First-principles data

ordered InAs0.125P0.125Sb0.75 [#44] (ε_[100] = +0.75%, uniaxial) was studied in DFT-r2SCAN (remark: doubtful: the gap is so narrow that the bands may be crossed or inverted), where its calculated bandgap energy equals 0.02 eV. A two-dimensional crystal of ordered SiAs0.5P0.5 was studied in DFT-PBE, where its calculated bandgap energy equals 1.77 eV. Within DFT-HSE06, cubic CsCaBr3 is found to have a calculated bandgap energy of 5.59 eV. Within DFT-PBEsol, ordered Cs0.5Rb0.5SnI3 [#123] (P = 2 GPa) is found to have an average volume per atom of 42.4 Å^3/atom. ordered In0.5Ga0.5N [#156] (P = 2 GPa) was studied in GFN1-xTB (tight binding) (remark: without LO-TO splitting), where its highest-frequency Γ mode without LO–TO splitting equals 481 cm^-1. Within DFT-PBE, Hf4CN3 [Pmmm] (+1.2% uniaxial strain along [001]) is found to have a DOS within ~0.2 eV of EF of 0.286 states/eV per atom, an energy difference ΔE with respect to the unstrained lattice of 2.008 meV atom⁻¹ and a uniaxial stress (tension positive) of 4.562 GPa. ordered Ge0.25Si0.75 [#156] ((0001) plane strained biaxially by -1.2%) was studied in PET-OMat-S (machine-learned potential), where its average volume per atom equals 20.7 Å^3/atom. LiCaTiH6 [#216] was studied in DFT-r2SCAN, where its largest local spin magnetic moment μ_spin equals 0.734 μ_B.